r²SCAN run on ScOsGe [P-62m] finished: reflectivity for light of wavelength 450 nm = 48 %, reflectivity for light of wavelength 550 nm = 49 %, reflectivity for light of wavelength 633 nm = 53 %, reflectivity for light of wavelength 650 nm = 52 %
r²SCAN run on ScNi4Ga2 [Fmmm] finished: width of the hyperbolic frequency range = 0.00 eV, average interband ε₂ between 800 and 2500 nm = 45
r²SCAN+rVV10 run on Ca3SbP [Cmcm] finished: distance between the nearest calcium and phosphorus atoms = 2.78 Å, distance between the nearest calcium and antimony atoms = 3.10 Å
r²SCAN run on Y2RuIr3P4 [P-4m2] finished: average volume per atom = 16.0 Å3/atom